Calculated properties

low-density a-InGaZnO₄ (ρ = 4.75 g/cm³), O atom (bonded to 2 Ga and 1 Zn; 3.02 Å from the defect) at an O vacancy (charge 0; the missing O was bonded to 2 In and 1 Ga; nearest metals Ga at 1.6 Å, In at 1.8 Å, In at 2.4 Å, Ga at 3.4 Å and In at 3.6 Å); DFT (r2SCAN) (remark: not checked against measurements; a learned potential made the glass; with the core hole its sign may differ); O 1s binding energy shift without final-state effects, relative to the O average in the defect-free film: 0.10 eV; change in the atom's initial-state O 1s binding energy on introducing the defect: -0.07 eV